DFT results

Calculations on CmVO4 in I41/amd with r²SCAN+U (remark: without scattering by spins) yield an a-axis lattice thermal conductivity κ_lat at 600 K (r2SCAN+U, phonon BTE) of 3.53 W m-1 K-1, a κ_lat,b (600 K, BTE, r²SCAN+U) of 3.53 W m-1 K-1, a r²SCAN+U Boltzmann transport lattice thermal conductivity κ_lat along [001] at 600 K of 4.24 W m-1 K-1, a lattice thermal conductivity along the most conductive direction at 600 K (BTE, r2SCAN+U) of 4.24 W m-1 K-1 and a r2SCAN+U BTE mean phonon thermal conductivity at 600 K neglecting phonon-isotope scattering of 3.77 W m-1 K-1.

With r²SCAN+U, we obtain for YCrGeO5 in Pbam (remark: without scattering by spins) an a-axis lattice thermal conductivity κ_lat at 600 K (r2SCAN+U, phonon BTE) of 3.29 W m-1 K-1, a κ_lat,b (600 K, BTE, r²SCAN+U) of 4.81 W m-1 K-1, a r²SCAN+U Boltzmann transport lattice thermal conductivity κ_lat along [001] at 600 K of 4.21 W m-1 K-1, a lattice thermal conductivity along the most conductive direction at 600 K (BTE, r2SCAN+U) of 4.81 W m-1 K-1 and a r2SCAN+U BTE mean phonon thermal conductivity at 600 K neglecting phonon-isotope scattering of 4.13 W m-1 K-1.